Simulation summary

With DFT (r2SCAN), we obtain for SrCa3Ge2 (space group Pmc21, no. 26) a strongest IR peak position of 103 cm-1, an integrated molar absorption coefficient of the strongest IR band of 271 km/mol, an IR intensity summed over all modes of 2058 km/mol and a max. polar LO freq. of 225 cm-1.